{"formula": "orthorhombic WCoPt", "sg": "Imm2, no. 44", "xc": "r2SCAN", "bulk modulus [GPa]": 275}
{"formula": "tetragonal HfPtGa5", "sg": "P4/mmm, no. 123", "xc": "r2SCAN", "field gradient Vzz (Hf) [×10²¹ V/m²]": -6.68, "field gradient's asymmetry (Hf)": 0.00, "quadrupole coupling size (Hf) [MHz]": 544, "highest NQR line (Hf) [MHz]": 117}